Computed values

At the PBEsol level, HfZr4N5 in I4/m (-1.5% strain along [001], no Poisson relaxation) shows a mean nearest-neighbour distance of 2.235 Å, a d_min(N–first shell) of 2.235 Å and a distance from nitrogen to the furthest atom in its first coordination sphere of 2.298 Å.
According to PBEsol, HfZrTi2S8 in Pm ((001) plane strained biaxially by -2.4%) has a distance from sulfur to the furthest atom in its first coordination sphere of 2.861 Å and a lattice strain perpendicular to the (001) planes of 2.492 %.
According to PET-OMat-S (machine-learned potential), Zr3VC4 in Pm-3m has a minimum optical phonon frequency ω_min at the Γ point (imaginary modes negative) of -56.73 cm-1.
According to CHGNet 0.3.0 (machine-learned potential), InAlSb2 in P3m1 has a G_H of 2.50 GPa, an isotropic Young's modulus in the Voigt–Reuss–Hill (VRH) scheme of 7.31 GPa, a c11 of 32.86 GPa, a c12 of 26.70 GPa, a c13 of 29.03 GPa and a c33 of 43.28 GPa.
According to PBE, VPtSi in F-43m (on the lattice of VNiSi) has a density of electronic states g(E) within roughly 0.2 eV on either side of the Fermi level of 0.682 states/eV per atom, a ⟨v_F⟩ of 2.162 10⁵ m/s, a spin polarization P close to the Fermi level of 67.77 % and a highest spin magnetic moment among all atomic sites of 0.818 μB.
At the PBE level, Ga3AlN4 in Pm ((001) plane strained biaxially by -3%) shows a m_h* (harmonic average over directions) of 0.566 m_e, a strain energy E_s of 25.17 meV per atom and a direction-averaged in-plane stress σ_ip (positive for tension) of -11.95 GPa.
According to r²SCAN, La2WO6 in Ccce has a theoretical minimum direct energy gap of 3.479 eV.
According to PBE, TiO2 in Fm-3m (keeping the ZrO2 lattice) (remark: without LO-TO splitting) has a highest-frequency Γ mode without LO–TO splitting of 428 cm-1. Experiment gives unstrained TiO2 (rutile, P42/mnm) a highest zone-centre phonon of 826 cm⁻¹ (B2g, highest Raman-active mode).